ScGaS3 (P3m1), at 1 GPa | PBE+D3(BJ) | softest optical mode frequency at q = 0 (negative if unstable) 55.65 cm^-1